Simulation summary

Q: What does HSE06 give for the (110) surface of InSn2Te4 (I-42d) (7.4 Å film) (remark: doubtful: it includes the strain energy of another functional's geometry)?
A: The E_surf is 0.26 J/m².

Task: estimate the PET-OMat-S (machine-learned potential) result for GaAl2P2Sb (100) (I-4m2, tetragonal) (8.0 Å thick film).
Answer: E_surf 0.63 J/m²

Q: What does PBEsol+D3(BJ) give for potassium tribromide (11-20) (R-3m, rhombohedral) (10.6 Å thick film)?
A: The EA is 4.16 eV.

Task: estimate the LDA result for CoNi3Cu2 (110) (P4mm, tetragonal) (7.0 Å thick film).
Answer: DOS within ~0.2 eV of EF 1.422 states/eV per atom and highest spin moment of any atom 1.839 Bohr magnetons

Q: What does MACE-MPA-0 (machine-learned potential) give for Y6BSe3S2 (C2/m, monoclinic) (remark: without LO-TO splitting)?
A: The highest-frequency Γ mode without LO–TO splitting is 412 cm^-1.

Q: What does SG4 give for Mg2AgPd3Zn2 (Fmmm, orthorhombic)?
A: The bulk elastic modulus is 122 GPa.

Task: estimate the HSE06 result for the point defect Sr_Ca^{0} in SrCa3Pt (Pm-3m, cubic) (supercell of 40 atoms).
Answer: DOS within ~0.4 eV of EF 0.560 states/eV per atom

Q: What does PBEsol+DMFT give for La substituting for Ba in Ba4Fe3PbO12 (Im-3m) (1 in 8)?
A: The maximum dynamically screened moment of a d shell in the paramagnetic state is 3.932 Bohr magnetons and the largest instantaneous d-shell magnetic moment is 4.069 Bohr magnetons.